First-principles data

Within BEEF-vdW on rescaled rev-vdW-DF2 geometries, the Zn_Mo defect 1.1 Å beneath the Si-terminated surface of tetragonal MoSi₂(112) (off-site relaxation of Zn) (remark: the same calculation in rev-vdW-DF2 missed its lab check on pure metals; metastable, as a structure with a displaced host atom lies lower) is found to have a reaction energy ΔE for host + Zn(s) → Zn-substituted host + Mo(s) of 2.78 eV and a segregation energy relative to the equivalent site 5.0 Å below the surface (negative if this site is favored) of -0.69 eV.

substitutional P at a site 3.1 Å below the W(100) surface was studied in rev-vdW-DF2 (remark: this method missed its lab check on pure metals), where its substitutional impurity formation energy (μ_P set by gaseous PH₃ minus 3/2 H₂, μ_W by bulk solid W) equals 0.79 eV and its segregation energy relative to the equivalent site 4.6 Å below the surface (negative if this site is favored) equals -0.61 eV.

Within BEEF-vdW on rescaled rev-vdW-DF2 geometries, substitutional Sb at a site 2.4 Å below the Al(111) surface (remark: the same calculation in rev-vdW-DF2 missed its lab check on pure metals) is found to have a substitutional impurity formation energy (μ_Sb set by gaseous SbH₃ minus 3/2 H₂, μ_Al by bulk solid Al) of -0.24 eV and a segregation energy relative to the equivalent site 4.7 Å below the surface (negative if this site is favored) of -0.09 eV.

Within rev-vdW-DF2, the NiSi(111) slab with one C atom substituted at the Si site 4.9 Å below its Ni/Si-terminated surface (b < a < c setting) (remark: this method missed its lab check on pure metals) is found to have a C-on-Si formation energy E_form (chemical potentials: gas-phase CH₄ − 2 H₂ for C, elemental solid for Si) of 4.21 eV.

Cl in place of one Al atom 5.5 Å below the Al-terminated γ-TiAl(110) surface (indices of the four-atom cell) was studied in BEEF-vdW on rescaled rev-vdW-DF2 geometries (remark: the same calculation in rev-vdW-DF2 missed its lab check on pure metals), where its incorporation energy of Cl in place of Al (Cl supplied by gaseous HCl minus ½ H₂, displaced atom going to crystalline Al) equals 2.62 eV.

In in place of one Al atom in the top plane of the Al-terminated θ-CuAl2(001) surface was studied in BEEF-vdW on rescaled rev-vdW-DF2 geometries (remark: the same calculation in rev-vdW-DF2 missed its lab check on pure metals), where its substitutional impurity formation energy (μ_In set by gaseous InH₃ minus 3/2 H₂, μ_Al by bulk solid Al) equals -2.16 eV and its segregation energy relative to the equivalent site 4.7 Å below the surface (negative if this site is favored) equals -0.88 eV.

Within r²SCAN+rVV10 on rescaled rev-vdW-DF2 geometries, Ga in place of one Zr atom 4.3 Å below the Si-terminated ZrSi2(021) surface (axes c < a < b) (remark: the same calculation in rev-vdW-DF2 missed its lab check on pure metals) is found to have a substitutional impurity formation energy (μ_Ga set by gaseous GaH₃ minus 3/2 H₂, μ_Zr by bulk solid Zr) of 3.40 eV.

amorphous TaB₂ with one Ta atom replaced by Cu (site-averaged) was studied in RPBE on r²SCAN geometries (remark: not checked against measurements; a learned potential made the glass), where its site-substitution energy against elemental bulk Cu and Ta equals 1.96 eV.

Within r²SCAN+rVV10 on rescaled rev-vdW-DF2 geometries, the NiSi₂(111) slab with one Hf atom substituted at the Ni site 0.7 Å below its Si-terminated surface (remark: the same calculation in rev-vdW-DF2 missed its lab check on pure metals) is found to have a substitution energy ΔE_sub (Hf source: solid Hf, Ni sink: bulk ferromagnetic Ni) of 1.49 eV.

Within RPBE on r²SCAN geometries, amorphous TaC with one Ta atom replaced by Si (site-averaged) (remark: not checked against measurements; a learned potential made the glass) is found to have a site-substitution energy against elemental bulk Si and Ta of 2.56 eV.

Within PBEsol on r²SCAN geometries, amorphous MoN with one Mo atom replaced by Al (site-averaged) (remark: not checked against measurements; a learned potential made the glass) is found to have a site-substitution energy against elemental bulk Al and Mo of -0.05 eV.

substitutional Ru at a site 5.4 Å below the Cu(100) surface was studied in rev-vdW-DF2 (remark: this method missed its lab check on pure metals), where its reaction energy ΔE for host + Ru(s) → Ru-substituted host + Cu(s) equals 0.97 eV.

Br in place of one Co atom in the top plane of the Co/Si-terminated CoSi2(110) surface (Br relaxes off the site) was studied in r²SCAN+rVV10 on rescaled rev-vdW-DF2 geometries (remark: the same calculation in rev-vdW-DF2 missed its lab check on pure metals), where its formation energy of substitutional Br on the Co site, with μ_Br from gas-phase HBr − ½ H₂ and μ_Co from ferromagnetic bulk Co equals -0.14 eV and its segregation energy relative to the equivalent site 3.8 Å below the surface (negative if this site is favored) equals -4.44 eV.

tin replacing one aluminum atom in the outermost layer of the (110) surface of IrAl terminated by aluminum and iridium was studied in rev-vdW-DF2 (remark: this method missed its lab check on pure metals), where its energy change on replacing one aluminum atom with tin (source: solid α-tin, sink: solid aluminum) equals 0.20 eV and its segregation energy relative to the equivalent site 4.4 Å below the surface (negative if this site is favored) equals -2.66 eV.

As in place of one W atom 5.1 Å below the Si-terminated tetragonal WSi2(112) surface was studied in BEEF-vdW on rescaled rev-vdW-DF2 geometries (remark: the same calculation in rev-vdW-DF2 missed its lab check on pure metals), where its substitutional impurity formation energy (μ_As set by gaseous AsH₃ minus 3/2 H₂, μ_W by bulk solid W) equals 3.70 eV.

substitutional Pt on the Si site 2.8 Å below the Si/Ti-terminated C54-TiSi₂(131) surface (crystal axes a, b, c in order of increasing length) was studied in RPBE on rescaled rev-vdW-DF2 geometries (remark: the same calculation in rev-vdW-DF2 missed its lab check on pure metals), where its reaction energy ΔE for host + Pt(s) → Pt-substituted host + Si(s) equals 0.21 eV and its segregation energy relative to the equivalent site 4.6 Å below the surface (negative if this site is favored) equals -0.47 eV.

amorphous Cu₅₀Ta₅₀ with one Cu atom replaced by Al (site-averaged) was studied in PBEsol on r²SCAN geometries (remark: not checked against measurements; a learned potential made the glass; only 2 sites gave a value), where its site-substitution energy against elemental bulk Al and Cu equals -0.54 eV.

Ga in place of one Ru atom 0.7 Å below the Ru(10-10) surface was studied in RPBE on rescaled rev-vdW-DF2 geometries (remark: the same calculation in rev-vdW-DF2 missed its lab check on pure metals), where its substitutional impurity formation energy (μ_Ga set by gaseous GaH₃ minus 3/2 H₂, μ_Ru by bulk solid Ru) equals -2.33 eV and its segregation energy relative to the equivalent site 4.6 Å below the surface (negative if this site is favored) equals -1.16 eV.

Within r2SCAN, amorphous Ru₃₇Ta₃₇N₂₆ with one Ta atom replaced by Cu (site-averaged) (remark: not checked against measurements; a learned potential made the glass; only 2 sites gave a value) is found to have a site-substitution energy against elemental bulk Cu and Ta of 2.28 eV.

Within r²SCAN+rVV10 on rescaled rev-vdW-DF2 geometries, Cl in place of one Pd atom 1.9 Å below the Pd(100) surface (remark: the same calculation in rev-vdW-DF2 missed its lab check on pure metals; metastable, as the impurity lies over 1 eV lower away from the site) is found to have an incorporation energy of Cl in place of Pd (Cl supplied by gaseous HCl minus ½ H₂, displaced atom going to crystalline Pd) of 2.14 eV and a segregation energy relative to the equivalent site 3.9 Å below the surface (negative if this site is favored) of 0.09 eV.

Within RPBE on rescaled rev-vdW-DF2 geometries, substitutional Ge on one Al site 1.1 Å below the Al-terminated Al₃Ta(110) surface (remark: the same calculation in rev-vdW-DF2 missed its lab check on pure metals) is found to have a reaction energy ΔE for host + Ge(s) → Ge-substituted host + Al(s) of 0.28 eV and a segregation energy relative to the equivalent site 4.0 Å below the surface (negative if this site is favored) of -0.19 eV.

Within BEEF-vdW on rescaled rev-vdW-DF2 geometries, Ta in place of one Si atom in the top plane of the Ru/Si-terminated CsCl-type RuSi(110) surface (remark: the same calculation in rev-vdW-DF2 missed its lab check on pure metals) is found to have a reaction energy ΔE for host + Ta(s) → Ta-substituted host + Si(s) of 0.56 eV and a segregation energy relative to the equivalent site 4.2 Å below the surface (negative if this site is favored) of 0.10 eV.

Within RPBE on rescaled rev-vdW-DF2 geometries, W replacing one Ni atom in the topmost atomic layer of the Ni-terminated (100) surface of δ-Ni₂Si (b < a < c setting) (remark: the same calculation in rev-vdW-DF2 missed its lab check on pure metals; the clean slab may be magnetic; run without spin, though it may be magnetic) is found to have a substitution energy ΔE_sub (W source: solid W, Ni sink: bulk ferromagnetic Ni) of 2.50 eV.

Si-terminated MnP-type RhSi(011) with Ge substituted for one Rh atom 3.3 Å below the surface (b < a < c setting) was studied in BEEF-vdW on rescaled rev-vdW-DF2 geometries (remark: the same calculation in rev-vdW-DF2 missed its lab check on pure metals; a whole plane shifted sideways, so it may depend on the slab's size; metastable, as a structure with a displaced host atom lies lower), where its reaction energy ΔE for host + Ge(s) → Ge-substituted host + Rh(s) equals 2.86 eV.

Within RPBE on rescaled rev-vdW-DF2 geometries, the CoSi(100) slab with one Sn atom substituted at the Si site 0.6 Å below its Co/Si-terminated surface (off-site relaxation of Sn) (remark: the same calculation in rev-vdW-DF2 missed its lab check on pure metals; the clean slab may be magnetic) is found to have an energy change on replacing one silicon atom with tin (source: solid α-tin, sink: solid silicon) of 0.98 eV.

substitutional O on one Al site 4.0 Å below the Al-terminated Al₃Ti(110) surface (off-site relaxation of O) was studied in BEEF-vdW on rescaled rev-vdW-DF2 geometries (remark: the same calculation in rev-vdW-DF2 missed its lab check on pure metals), where its substitution energy ΔE_sub (O reservoir: H₂O gas minus H₂, Al reservoir: solid Al) equals 1.04 eV.

Within RPBE on rescaled rev-vdW-DF2 geometries, substitutional Sn at a site 4.6 Å below the Pt(111) surface (remark: the same calculation in rev-vdW-DF2 missed its lab check on pure metals) is found to have an energy change on replacing one platinum atom with tin (source: solid α-tin, sink: solid platinum) of -1.24 eV.

Within r²SCAN+rVV10 on rescaled rev-vdW-DF2 geometries, iodine replacing one aluminum atom in the outermost layer of the (110) surface of RhAl terminated by aluminum and rhodium (off-site relaxation of I) (remark: the same calculation in rev-vdW-DF2 missed its lab check on pure metals) is found to have an incorporation energy of I in place of Al (I supplied by gaseous HI minus ½ H₂, displaced atom going to crystalline Al) of 0.55 eV and a segregation energy relative to the equivalent site 4.3 Å below the surface (negative if this site is favored) of -6.32 eV.

the CoAl(110) slab with one B atom substituted at the Co site 0.2 Å below its Al/Co-terminated surface was studied in BEEF-vdW on rescaled rev-vdW-DF2 geometries (remark: the same calculation in rev-vdW-DF2 missed its lab check on pure metals), where its substitution energy of B for Co (B referenced to gas-phase BH₃ minus 3/2 H₂, Co to ferromagnetic bulk Co) equals 0.74 eV.

Si in place of one Ta atom 3.7 Å below the N-terminated ε-TaN(10-11) surface was studied in RPBE on rescaled rev-vdW-DF2 geometries (remark: the same calculation in rev-vdW-DF2 missed its lab check on pure metals; metastable, as a structure with a displaced host atom lies lower), where its reaction energy ΔE for host + Si(s) → Si-substituted host + Ta(s) equals 4.41 eV.

Within RPBE on rescaled rev-vdW-DF2 geometries, ruthenium replacing one host atom in the outermost plane of the molybdenum (100) surface (remark: the same calculation in rev-vdW-DF2 missed its lab check on pure metals) is found to have a reaction energy ΔE for host + Ru(s) → Ru-substituted host + Mo(s) of -0.45 eV and a segregation energy relative to the equivalent site 4.6 Å below the surface (negative if this site is favored) of -0.85 eV.

Si on Ta's site in amorphous Ta2N (mean over sites) was studied in PBEsol on r²SCAN geometries (remark: not checked against measurements; a learned potential made the glass), where its site-substitution energy against elemental bulk Si and Ta equals 1.13 eV.